{"formula": "Co2 Cr1", "sg": "No. 194", "xc": "RPA@r2SCAN", "remark": "doubtful: it includes the strain energy of another functional's geometry", "formation energy [eV atom⁻¹]": 0.19}
{"formula": "Sr2BiSbO6", "sg": "R-3", "xc": "SCAN+rVV10", "formation energy [eV atom⁻¹]": -2.29}